Formula, System, Method, Remark, Result
H-terminated Si(100)-(2×1) (initially one H per dimer atom) with 6.8 H atoms per nm² replaced by Cl, "recoil ejection of SiCl from the surface, kick along the outward normal to the group SiCl as a whole, which has 3 Si-Si bonds to the surface and whose Si lies 1.94 Å below the highest atom, 1.18 nm² cell at 0 K", HSE06 on r²SCAN geometries, the same calculation in r2SCAN missed its lab check on differences between elements' cohesive energies, frozen-atom removal energy (to take neutral SiCl far away with every atom frozen) 6.27 eV
initially clean W(110) with 1.2 O atoms added per nm², "recoil ejection of O from the surface, kick along the outward normal to the O atom, which has 3 O-W bonds to the surface and is outermost, 0.85 nm² cell at 0 K", PBEsol on r²SCAN geometries, the same calculation in r2SCAN missed its lab check on differences between elements' cohesive energies, frozen-atom removal energy (to take neutral O far away with every atom frozen) 7.91 eV
"Si0.5Ge0.5(100)-(2×1), with one H on each dimer atom, then modified (added HF: 1.6 per nm²)", "recoil ejection of GeH2 from the surface, kick along the outward normal to the group GeH2 as a whole, which has 1 Ge-Ge and 1 Ge-Si bonds to the surface and whose Ge lies 1.34 Å below the highest atom, 1.22 nm² cell at 0 K", r²SCAN, not checked against measurements, frozen-atom removal energy (to take neutral GeH2 far away with every atom frozen) 4.33 eV
α-quartz SiO2(10-10) with 7.6 vicinal silanols per nm², "recoil ejection of OH from the surface, kick along the outward normal to the group OH as a whole, which has 1 O-Si bond to the surface and whose O lies 0.01 Å below the highest atom, 1.31 nm² cell at 0 K", PBEsol on r²SCAN geometries, not checked against measurements, frozen-atom removal energy (to take neutral OH far away with every atom frozen) 6.72 eV